## YScSb2, (001) film, about 8 Å thick ({110} on the underlying cubic axes), with P for the outermost Sb
HSE results
theoretical smallest valence-to-conduction band gap at the same k-point: 0.927 eV

## BiScSr$_2$O$_6$ (space group P2$_1$/c), (010)-oriented surface, 5.8 Å thick layer
HSE results
theoretical smallest valence-to-conduction band gap at the same k-point: 3.064 eV

## ordered Ba$_{0.8}$Ca$_{0.2}$Te (space group R$\bar{3}$m), (11$\bar{2}$0)-oriented surface, 9.6 Å thick layer
HSE results
theoretical smallest valence-to-conduction band gap at the same k-point: 2.467 eV

## Cs2HfCl4Br2 (space group C2/m), (001) surface, 12.2 Å film
HSE results
theoretical smallest valence-to-conduction band gap at the same k-point: 5.107 eV